At the r²SCAN level, Al3MnNiPtZr3 (space group P-6) (remark: doubtful) shows a density of states within about 0.2 eV of the Fermi level of 0.604 states/eV per atom.
At the r²SCAN level, NiSr2Si3 (space group P-62m) (fixed Ba2NiSi3 cell) shows a density of states within about 0.4 eV of the Fermi level of 0.321 states/eV per atom.
At the vdW-DF2 level, Cu3Mo4 (space group Fmmm) shows a density of states within about 0.2 eV of the Fermi level of 0.637 states/eV per atom.
According to HISS, TaCo6Si5 (space group Cmmm) (at 6 GPa) has a computed band gap of 0.00 eV.
According to SevenNet-l3i5 (machine-learned potential), CrTiMo2N4 (space group Imma) (remark: without LO-TO splitting) has a highest zone-center phonon of 482 cm⁻¹.
At the GGA-PBEsol level, Sc3Ga2InN6 (space group Amm2) (+1% biaxial strain parallel to (001)) shows a volume of 12.8 Å³ per atom.
According to GGA-PBEsol, PtTiSi (space group Pnma) has a bulk modulus of 206 GPa.
At the rev-vdW-DF2 level, Mg2Al2Se5 (space group P-3m1) (at 1 GPa) shows a computed band gap of 1.22 eV.